Calculated properties

Within r2SCAN, LiRhSn4 (I4/mcm) is found to have a solar absorptance αs (flat surface) of 37 %, a −ε1/ε2 at 250 nm of 0.79, a R at 250 nm of 60 % and a daylight transmittance at a film thickness of 10 nm of 17 %.

Within r2SCAN+rVV10, YGa2 (P6/mmm) is found to have a solar absorptance αs (flat surface) of 50 %, a −ε1/ε2 at 633 nm of 0.00, a R at 633 nm of 49 %, a daylight transmittance at a film thickness of 10 nm of 27 % and a difference in reflectivity between polarization directions at a wavelength of 633 nm of 8 points.

Within r2SCAN, Ca2ZnGa2 (Cmcm) is found to have a solar absorptance αs (flat surface) of 37 %, a −ε1/ε2 at 250 nm of 0.43, a R at 250 nm of 42 %, a daylight transmittance at a film thickness of 10 nm of 29 % and a difference in reflectivity between polarization directions at a wavelength of 250 nm of 27 points.

HfRh2Zn (Fm-3m) was studied in r2SCAN, where its solar absorptance αs (flat surface) equals 44 %, its −ε1/ε2 at 633 nm equals 0.42, its R at 633 nm equals 60 %, its daylight transmittance at a film thickness of 10 nm equals 41 %, its difference in reflectivity between polarization directions at a wavelength of 633 nm equals 0 points and its second-highest principal plasma energy divided by the highest equals 1.

Within r2SCAN, Sr2Pd2Cd (Immm) is found to have a solar absorptance αs (flat surface) of 42 %, a −ε1/ε2 at 350 nm of 0.04, a R at 350 nm of 40 %, a daylight transmittance at a film thickness of 10 nm of 42 %, a difference in reflectivity between polarization directions at a wavelength of 350 nm of 16 points and a second-highest principal plasma energy divided by the highest of 0.83.

Within r2SCAN, SrTlPb (P63/mmc) is found to have a solar absorptance αs (flat surface) of 32 %, a −ε1/ε2 at 300 nm of 0.82, a R at 300 nm of 49 %, a daylight transmittance at a film thickness of 10 nm of 22 %, a difference in reflectivity between polarization directions at a wavelength of 300 nm of 43 points and a second-highest principal plasma energy divided by the highest of 1.

Within r2SCAN, V-phase Sc2AlSi2 is found to have a solar absorptance αs (flat surface) of 47 %, a −ε1/ε2 at 350 nm of 0.06, a R at 350 nm of 50 %, a daylight transmittance at a film thickness of 10 nm of 18 %, a difference in reflectivity between polarization directions at a wavelength of 350 nm of 0 points and a second-highest principal plasma energy divided by the highest of 0.97.

ScTi3Fe8Si4 (Pm-3m) was studied in r2SCAN, where its solar absorptance αs (flat surface) equals 50 %, its −ε1/ε2 at 633 nm equals 0.00, its R at 633 nm equals 54 %, its difference in reflectivity between polarization directions at a wavelength of 633 nm equals 0 points and its second-highest principal plasma energy divided by the highest equals 1.

C14 Laves phase Mg2Cu3Si was studied in r2SCAN, where its solar absorptance αs (flat surface) equals 38 %, its −ε1/ε2 at 532 nm equals 0.27, its R at 532 nm equals 64 %, its daylight transmittance at a film thickness of 10 nm equals 15 %, its difference in reflectivity between polarization directions at a wavelength of 532 nm equals 2 points and its second-highest principal plasma energy divided by the highest equals 0.68.

Mg2Cu (Pnma) was studied in r2SCAN+rVV10, where its solar absorptance αs (flat surface) equals 17 %, its −ε1/ε2 at 633 nm equals 1.56, its R at 633 nm equals 81 %, its daylight transmittance at a film thickness of 10 nm equals 24 %, its difference in reflectivity between polarization directions at a wavelength of 633 nm equals 9 points and its average interband ε2 from 800 to 2500 nm equals 49.6.

Within r2SCAN, Sr4Pt3 (P4/mmm) is found to have a solar absorptance αs (flat surface) of 45 %, a −ε1/ε2 at 633 nm of 0.67, a R at 633 nm of 62 % and a daylight transmittance at a film thickness of 10 nm of 43 %.

Within r2SCAN, CaCu2P2 (I4/mmm) is found to have a solar absorptance αs (flat surface) of 58 %, a −ε1/ε2 at 633 nm of 0.00, a R at 633 nm of 44 % and a visible light transmittance of a 10 nm thick film of 32 %.